We ran transition-state theory on r2SCAN+rVV10 on the reaction BuSH → C4H9S* + H* (by C-H scission; BuSH = butanethiol) on Ru(10-10) (clean surface) (lateral cell area 0.92 nm², under 10 Pa of gas) (remark: this method missed its lab check on sticking probabilities; its electronic state is in doubt; r2SCAN+rVV10's magnetism here may be an artefact; with estimated vibrations) and found that its log10 of the forward prefactor in s⁻¹ at 250 °C, with the adsorbed state as the initial state is 12.8 and its log k (base 10, k in s⁻¹) for the surface reaction from the adsorbed state at 250 °C is 7.4.
We ran transition-state theory on r2SCAN+rVV10 on the reaction Hthd → thd* + H* (by O-H scission, opening one of the surface's Si-O bonds; Hthd = 2,2,6,6-tetramethyl-3,5-heptanedione (enol)) on amorphous SiO2 with 4.1 OH per nm² (1.45 nm² cell, gas at 10 Pa) (remark: this method missed its lab check on sticking probabilities; one patch of a glass that a learned potential made; the slab has a lower form; with estimated vibrations) and found that its log10 of the forward prefactor in s⁻¹ at 250 °C, with the adsorbed state as the initial state is 12.0 and its log k (base 10, k in s⁻¹) for the surface reaction from the adsorbed state at 250 °C is -1.1.